{"compound": "product complex of the gas-phase protolysis Ir(CH2CHCHCH2)Cp + HI → Ir(CH2CHCHCH2)I + CpH", "system": "multiplicity = 1", "method": "ωB97M-V//ωB97X-D3(BJ)", "remark": "not checked against measurements", "enthalpy at 298 K relative to the separated reactants [kJ/mol]": -59.5}
{"compound": "reactant complex (RC) for the ligand-exchange reaction TiHI3 + AlH3 → TiH2I2 + AlH2I in the gas phase", "system": "multiplicity = 1", "method": "r²SCAN-D4//ωB97X-D3(BJ)", "remark": "not checked against measurements", "enthalpy at 298 K relative to the separated reactants [kJ/mol]": -152.0}
{"compound": "reactant complex of the gas-phase protolysis Ru(Me-amd)2(CO)2 + (CH3)2NNH2 → Ru(CH3N(CH3)NH)(Me-amd)(CO)2 + HMe-amd", "system": "singlet; HMe-amd: N,N'-dimethylacetamidine, Me-amd: N,N'-dimethylacetamidinate", "method": "PW6B95-D3(BJ)//ωB97X-D3(BJ)", "remark": "not checked against measurements", "enthalpy at 298 K relative to the separated reactants [kJ/mol]": -18.2}
{"compound": "the reactant complex of the gas-phase abstraction SnCl2 + CH3 → SnCl + CH3Cl", "system": "doublet", "method": "ωB97M-V//ωB97X-D3(BJ)", "remark": "not checked against measurements", "enthalpy at 298 K relative to the separated reactants [kJ/mol]": -96.1}
{"compound": "intermediate complex in the ligand exchange NbH2Cl3 + BH3 → NbH3Cl2 + BH2Cl in the gas phase", "system": "singlet state, old and new bonds both present", "method": "r²SCAN-D4//ωB97X-D3(BJ)", "remark": "not checked against measurements", "enthalpy at 298 K relative to the separated reactants [kJ/mol]": -101.1}
{"compound": "the product complex of the gas-phase ligand exchange MoH(O)2Cl + AlH3 → MoH2(O)2 + AlH2Cl", "system": "singlet", "method": "PW6B95-D3(BJ)//ωB97X-D3(BJ)", "remark": "not checked against measurements", "enthalpy at 298 K relative to the separated reactants [kJ/mol]": -177.7}
{"compound": "reactant complex (RC) of the gas-phase abstraction reaction Nb(N(CH3)2)5 + OH → Nb(CH3NCH2)(N(CH3)2)4 + H2O", "system": "multiplicity = 2", "method": "PBE0-D3(BJ)//ωB97X-D3(BJ)", "remark": "not checked against measurements", "enthalpy at 298 K relative to the separated reactants [kJ/mol]": -195.3}
{"compound": "reactant complex (RC) for the ligand-exchange reaction RhF6 + Ga(CH3)3 → Rh(CH3)F5 + Ga(CH3)2F in the gas phase", "system": "S = 3/2", "method": "PBE0-D3(BJ)//ωB97X-D3(BJ)", "remark": "not checked against measurements", "enthalpy at 298 K relative to the separated reactants [kJ/mol]": -287.8}